Calculated properties

GGA-PBE gives a rhenium substitutional in Mo (12.5% Re substitution) a DOS within ~0.4 eV of EF of 0.745 states/eV per atom.
vdW-DF predicts that V2MoRu [Fm-3m, No. 225] has a DOS within ~0.4 eV of EF of 0.683 states/eV per atom.
r2SCAN+D3(BJ)-ATM predicts that LuAu3Al7 [R-3c, No. 167] has a DOS within ~0.4 eV of EF of 0.175 states/eV per atom.
r2SCAN+rVV10 predicts that PtRh2Co3 [P1, No. 1] has a DOS within ~0.4 eV of EF of 0.848 states/eV per atom, a spin polarization around the Fermi energy of -50.05 % and a maximum local spin moment of 2.198 μ_B.
r²SCAN gives a phosphorus substitutional on boron in orthorhombic RuB2 (site fraction 1/16) a DOS within ~0.4 eV of EF of 0.265 states/eV per atom.
GGA-PBEsol gives Si substituting for N in In2AsN [P-4m2] (25% Si) a DOS within ~0.4 eV of EF of 0.254 states/eV per atom.
r2SCAN+D3(BJ) gives Zr substituting for Sr in CaCu5-type SrCu5 [P6/mmm] (25% Zr) a DOS within ~0.4 eV of EF of 0.469 states/eV per atom.
LAK gives a neutral vacant silicon site (8-fold site) in Sr5Si3 [I4/mcm, No. 140] (calculated in a cell of 32 atoms) a DOS within ~0.4 eV of EF of 0.395 states/eV per atom.
GGA-PBEsol gives Nb3C2I [P-3m1, No. 164] a DOS within ~0.4 eV of EF of 0.474 states/eV per atom.
LDA gives α-Ta2C [P-3m1, No. 164] a DOS within ~0.4 eV of EF of 0.316 states/eV per atom.
r2SCAN+rVV10 predicts that a neutral vacant oxygen site (site 2 of 3) in NbTi3O8 [Cmmm, No. 65] (calculated in a cell of 24 atoms) has a DOS within ~0.4 eV of EF of 0.483 states/eV per atom.
r²SCAN predicts that HfWO4 [Pc, No. 7] has a DOS within ~0.4 eV of EF of 0.331 states/eV per atom.
r²SCAN predicts that a neutral vacant oxygen site in CuO [P42/mmc, No. 131] (calculated in a cell of 32 atoms) has a DOS within ~0.4 eV of EF of 0.558 states/eV per atom.
rev-vdW-DF2 predicts that Co3NiSi4 [R3, No. 146] has a DOS within ~0.4 eV of EF of 0.338 states/eV per atom.
TPSS gives a neutral aluminum-on-copper antisite in RhCuAl4 [I422, No. 97] (calculated in a cell of 24 atoms) a DOS within ~0.4 eV of EF of 0.418 states/eV per atom.
r²SCAN gives Hf5TiN6 [P-3m1] a DOS within ~0.4 eV of EF of 0.310 states/eV per atom.